Computed values

HSE06 gives Au2Al2S3Te (C2) (remark: doubtful: two programs disagree under PBEsol) a calculated lowest direct bandgap of 2.425 eV.

r²SCAN+D3(BJ) gives C4Br4S3 (P-1, no. 2) (biaxially strained by -0.75% in the (010) plane) (remark: doubtful) a directionally averaged hole effective mass (harmonic mean) of 2.984 m0.

PET-OMAD-S (machine-learned potential) predicts that Sn4Ge10SiC (P1, no. 1) (ε_biax = -2.25% in the (001) plane, all other strains zero) has a strain energy per atom of 11.62 meV atom⁻¹ and a mean in-plane stress (negative in compression) of -3.682 GPa.

r2SCAN gives Ni2AuSn4 (R-3m) (at 4 GPa) a density of electronic states g(E) within roughly 0.2 eV on either side of the Fermi level of 0.321 states/eV per atom.